First-principles data

cubic zinc cadmium telluride Zn₃CdTe₄ (space group P-43m)
functional: PET-MAD-S 1.6 (machine-learned potential)
heat of formation: -0.58 eV per atom

tetragonal LaSbTe (space group P4/nmm)
functional: revTPSS
remark: doubtful
N(E) within ~0.4 eV of E_F: 0.206 states/eV per atom

tetragonal La₂Ag₄MgIn intermetallic (space group P4/mmm)
functional: PBEsol
N(E) within ~0.4 eV of E_F: 0.617 states/eV per atom

monoclinic Al₃In₅N₄P₄ (space group Cm)
functional: SevenNet-l3i5 (machine-learned potential)
incompressibility: 85 GPa

ZrPtSe₂Te₂, nanosheet
functional: HSE06
computed band-gap energy: 0.80 eV

rhombohedral lead bismuth zirconium oxide PbBi₂ZrO₆ (space group R3), neutral Pb on the Bi site (PbBi) (site 2 of 2), cell size N_atoms = 30
functional: HSEsol
computed maximum gap around the Fermi energy: 1.662 eV
computed E_gap (HOMO-LUMO): 0.812 eV
total spin magnetic moment of the cell: 1 μB
largest local magnetic moment (spin contribution): 0.192 μB

hexagonal indium scandium sulfide InScS₃ (space group P6₃/mmc), (10-10) surface, slab thickness = 10.8 Å
functional: PBE
surface energy per unit area: 0.41 J/m2

hexagonal Al₂SeS (space group P6₃mc)
functional: optB88-vdW
directionally averaged hole effective mass (harmonic mean): 0.517 mₑ